Calculated properties

interstitial H in amorphous InGaZnO4 (cooled at 270 K/ps), 168-atom sample no. 4, Fermi level at the conduction band minimum, against ½H2 by r2SCAN meta-GGA (remark: a learned potential made the glass; not checked against measurements; includes a lasting rearrangement of the glass) => formation energy at the energetically preferred site for a hydroxyl beside a pair of trapped electrons, net charge -1 -0.21 eV